Calculated properties

formula & symmetry & system & theory & calculated band gap [eV] \\
\hline
SnZn$_{3}$S$_{4}$ & P-43m & - & hybrid DFT (HSE06) & 1.13 \\
Ba$_{2}$CPNBr$_{2}$ & Cm & - & hybrid DFT (HSE06) & 3.67 \\
(1 1 0)-oriented Ti$_{2}$TaBi surface & P4/mmm & d$_{slab}$ = 4.9 Å & HISS & 0.00 \\
(10-11)-oriented AuAg$_{4}$ surface & R-3m & d$_{slab}$ = 4.9 Å & HSE12s & 0.00 \\
Mg2Sc2MnS6 & C2/m & (110) surface, 10.4 Å film & DFT-PBEsol & 0.67 \\
TaAu$_{5}$ & P4/mmm & - & HLE17 & 0.00 \\
(10-10)-oriented Sr$_{2}$NH surface & R-3m & d$_{slab}$ = 5.4 Å & sX-LDA & 0.29 \\
(1 0 0)-oriented La$_{2}$Y$_{2}$Ge$_{2}$O surface & I4/mmm & d$_{slab}$ = 6.8 Å & hybrid DFT (HSE06) & 0.00 \\
(0 0 1)-oriented SrSnS$_{2}$ surface & P2$_{1}$/m & d$_{slab}$ = 11.8 Å & hybrid DFT (HSE06) & 0.90 \\
(0 0 1)-oriented TiMnSb surface & P4/nmm & d$_{slab}$ = 6.0 Å & DFT-PBEsol & 0.00 \\
SnSi$_{5}$C$_{2}$ & Pmm2 & - & hybrid DFT (HSE06) & 0.00 \\
LaFeGe$_{2}$ & P2$_{1}$/m & - & hybrid DFT (HSE06) & 0.00 \\